Computed values

PuCo<sub>2</sub> (Fd-3m) | rev-vdW-DF2 (remark: doubtful: it includes the strain energy of another functional's geometry) | formation enthalpy: -0.03 eV/atom
C<sub>10</sub>H<sub>10</sub>Cl<sub>2</sub>N<sub>2</sub>Pd (C2/m) | r2SCAN+SOC (remark: doubtful: it includes the strain energy of another functional's geometry) | formation enthalpy: -0.16 eV/atom
RaAs2O6 (P-31m) | HSE06 | formation enthalpy: -1.81 eV/atom
FeSn8 (P-62m) | PET-OMat-S (machine-learned potential) | formation enthalpy: 0.05 eV/atom
Mn<sub>2</sub>Ni<sub>5</sub>Si (Pbam) | vdW-DF2 (remark: doubtful: it includes the strain energy of another functional's geometry) | formation enthalpy: -0.11 eV/atom
Ba<sub>3</sub>SrFe<sub>2</sub>O<sub>9</sub> (P-3m1) | PBEsol | formation enthalpy: -2.17 eV/atom
Ge<sub>2</sub>Sb<sub>2</sub>Se<sub>5</sub> (P3m1) | MACE-MPA-0 (machine-learned potential) (remark: doubtful: it includes the strain energy of another functional's geometry) | formation enthalpy: -0.20 eV/atom
AlLuO<sub>3</sub> (R-3c) | SCAN | formation enthalpy: -3.41 eV/atom
CuH3NBr (P21) | PBEsol+D3(BJ) (remark: doubtful: it includes the strain energy of another functional's geometry) | formation enthalpy: -0.43 eV/atom [experimental value: CuH3NBr (phase not stated): formation enthalpy = -52.3 kcal/mol, or -0.378 eV/atom (single crystal)]
TiWN (P4/nmm) | r2SCAN | formation enthalpy: -1.12 eV/atom
TeAsI (P3m1) | rev-vdW-DF2 | formation enthalpy: -0.28 eV/atom
Rb<sub>2</sub>NaNF<sub>6</sub> (Fm-3m) | r2SCAN+rVV10 | formation enthalpy: -1.78 eV/atom
LaYTa<sub>2</sub>O<sub>8</sub> (P2) | LDA (remark: doubtful: it includes the strain energy of another functional's geometry) | formation enthalpy: -3.60 eV/atom
BaCuZn<sub>2</sub> (R3m) | HSE06 (remark: doubtful: it includes the strain energy of another functional's geometry) | formation enthalpy: -0.16 eV/atom
PbSnHgSe<sub>3</sub> (P2<sub>1</sub>/m) | optB86b-vdW (remark: doubtful: it includes the strain energy of another functional's geometry) | formation enthalpy: -0.30 eV/atom
Mg4Sc2N (I4/mmm) | PET-OMat-S (machine-learned potential) | formation enthalpy: -0.09 eV/atom
C6H4Te4 (P21/c) | rVV10 | formation enthalpy: 0.43 eV/atom
MgBi<sub>2</sub>O<sub>6</sub> (P-42<sub>1</sub>m) | MACE-MPA-0 (machine-learned potential) | formation enthalpy: -1.34 eV/atom
IrMn (P4/mmm) | r2SCAN | formation enthalpy: -0.32 eV/atom
Sn<sub>5</sub>Se<sub>3</sub>Te<sub>2</sub> (R-3m) | MS2 (remark: doubtful: it includes the strain energy of another functional's geometry) | formation enthalpy: -0.34 eV/atom
Cr<sub>4</sub>Sn (I4/m) | LDA (remark: doubtful: it includes the strain energy of another functional's geometry) | formation enthalpy: 0.19 eV/atom
Co<sub>3</sub>Ni<sub>5</sub>B<sub>8</sub> (Cm) | PET-OMat-S (machine-learned potential) | formation enthalpy: -0.29 eV/atom
NiMo<sub>8</sub> (I4/mmm) | PET-OMat-S (machine-learned potential) | formation enthalpy: 0.10 eV/atom
AgAlTe<sub>2</sub> (Amm2) | LAK (remark: doubtful: it includes the strain energy of another functional's geometry) | formation enthalpy: -0.30 eV/atom